Q: What does DFT (PBEsol) give for Ta₁₁Ru in C2/m, monoclinic?
A: The near-Fermi-level density of states (DOS, window half-width ≈ 0.4 eV) is 1.042 states/eV per atom.

Task: estimate the r2SCAN meta-GGA result for Ir substituting for Al in Cr2AlC MAX phase in P63/mmc (1 in 8).
Answer: near-Fermi-level density of states (DOS, window half-width ≈ 0.4 eV) 0.589 states/eV per atom, spin polarization ratio near the Fermi energy 7.82 %, net magnetic moment of the simulation cell (spin only) 14.83 μ_B and maximum atom-resolved spin moment 1.385 μ_B

Task: estimate the HSE06 hybrid DFT result for a substitutional Sc impurity at the Hf site (8-fold site) in Hf₅Sn₃ in P6₃/mcm, hexagonal (1 out of 20).
Answer: near-Fermi-level density of states (DOS, window half-width ≈ 0.4 eV) 0.436 states/eV per atom

Task: estimate the r2SCAN meta-GGA result for a substitutional Pb impurity at the Hf site in HfTi₄NbN₆ in P4mm, tetragonal (1 out of 4).
Answer: near-Fermi-level density of states (DOS, window half-width ≈ 0.4 eV) 0.352 states/eV per atom

Q: What does DFT (PBEsol) give for Al substituting for Mg in Mg2Sc2Ir4B in I4/mmm (1 in 8)?
A: The near-Fermi-level density of states (DOS, window half-width ≈ 0.4 eV) is 0.303 states/eV per atom.

Q: What does HSE06 hybrid DFT give for a substitutional Mn impurity at the Ni site in Ti₄NiCu in P4/mmm, tetragonal (1 out of 4)?
A: The near-Fermi-level density of states (DOS, window half-width ≈ 0.4 eV) is 0.522 states/eV per atom.

Q: What does HSE06+D3(BJ) give for a substitutional As impurity at the Se site (site 9 of 10) in TaTi₂Sn₂Se₁₀ in P3m1, trigonal (1 out of 30)?
A: The near-Fermi-level density of states (DOS, window half-width ≈ 0.4 eV) is 0.221 states/eV per atom.

Q: What does r2SCAN meta-GGA give for ScTiAg4 in P4/mmm?
A: The near-Fermi-level density of states (DOS, window half-width ≈ 0.4 eV) is 0.421 states/eV per atom, the spin polarization ratio near the Fermi energy is 11.79 % and the maximum atom-resolved spin moment is 0.769 μ_B.

Task: estimate the SG4 result for a substitutional S impurity at the P site in TiPt₅P in P4/mmm, tetragonal (1 out of 4).
Answer: near-Fermi-level density of states (DOS, window half-width ≈ 0.4 eV) 0.636 states/eV per atom

Q: What does r2SCAN meta-GGA give for AmOCl in P4/nmm (remark: doubtful)?
A: The near-Fermi-level density of states (DOS, window half-width ≈ 0.4 eV) is 0.823 states/eV per atom and the spin polarization ratio near the Fermi energy is 100 %.

Task: estimate the r²SCAN+SOC result for TaTi₁₉Rh₁₂ in I4/mmm, tetragonal.
Answer: near-Fermi-level density of states (DOS, window half-width ≈ 0.4 eV) 0.795 states/eV per atom

Task: estimate the BEEF-vdW result for TaRuCoZn in F-43m.
Answer: near-Fermi-level density of states (DOS, window half-width ≈ 0.4 eV) 0.309 states/eV per atom